Calculated properties

Formula	Case	Functional	Remark	Peak cross-section of the O K-edge absorption (the only peak) [Mb]
a-InGaZnO (In:Ga:Zn = 1:2:1)	O atom (neighbours Ga at 1.83 Å (which has 4 O), Zn at 1.99 Å (4 O), In at 2.13 Å (5 O)), quenched configuration 2, free of defects, after an energy-lowering rearrangement, broadening width 1 eV, measured ZnO peak used as the energy calibration standard	r2SCAN with half a core hole	not checked against measurements; a learned potential made the glass	1.43